Compound, Space group, Case, Theory, Remark, Result, experimental value
W2Mo2S7Se, "P3m1, trigonal", "substitutional tellurium impurity at the sulfur site (site 2 of 7), substitution level 1/28", PBE+D3(BJ), -, substitution energy E_sub 1.5 eV, -
Pt2AgZn, "Pmmm, orthorhombic", "in-plane biaxial strain of +1%, (100)-oriented, i.e. {100} in the tetragonal setting", r²SCAN+SOC, -, density of states within about 0.4 eV of the Fermi energy 0.363 states/eV per atom, -
Zr2CS MAX phase, -, "substitutional boron impurity at the carbon site, substitution level 1/8", GGA-PBEsol, -, substitution energy E_sub 0.6 eV, -
gamma-P3N5, Imm2, "(100) surface, 3.9 Å film", HSE, -, E_vac − E_CBM 4.7 eV, -
ZrPtS2Se2, "P-3m1, trigonal", "substitutional antimony impurity at the selenium site (next to 3 Zr), substitution level 1/16", r²SCAN, -, density of states within about 0.4 eV of the Fermi energy 0.137 states/eV per atom, -
α-SnS, -, "two-dimensional crystal, 3-layer", r²SCAN+rVV10, -, ionization energy 4.6 eV, "SnS (Pnma): ionisation energy 4.71 eV (single crystal, 300 K, XPS)"
SrBiO2Cl, Cmcm, "Se substituting for Cl, 16.7% Se", r²SCAN, -, unit-cell parameter a 5.723 angstrom; lattice constant b 12.56 angstrom; unit-cell parameter c 5.622 angstrom; avg. dopant–NN distance (16 neighbors) 3.596 angstrom; ΔV_atom/V_atom 0.799 %, -
(001)-oriented rock-salt CdO surface, -, thickness t = 9.4 Å, optB86b-vdW, -, density of states within about 0.2 eV of the Fermi energy 0.171 states/eV per atom, -
(010)-oriented SnGeSb2Te5 surface, "Cm, monoclinic", thickness t = 12.4 Å, r²SCAN, -, ionization energy 4.7 eV, -
Co3Pd2, "I4/mmm, tetragonal", -, GGA-PBEsol, -, E_f 0.1 eV per atom, -
RhNiAl2, "P4/mmm, tetragonal", -, r²SCAN+rVV10, doubtful: it includes the strain energy of another functional's geometry, E_f -0.9 eV per atom, -
(10-10)-oriented hexagonal CdSe surface, -, thickness t = 15.2 Å, PBE+D3(BJ), -, calculated Eg (direct) 1.093 eV, bulk CdSe (P63mc): band gap 1.8 eV (295 K)